DFT results

Formula; Case; Theory; Remark; E_bind ((Ca_Zr-Hf_Zr)^0 formed from Ca_Zr^0 + Hf_Zr^0, energy cost of separating the pair) [eV]
monoclinic ZrO2; Hf_Zr-Ca_Zr pair; PBE0; "the host may rearrange around Ca_Zr–Hf_Zr(0); the host may rearrange around Ca_Zr(0)"; 0.00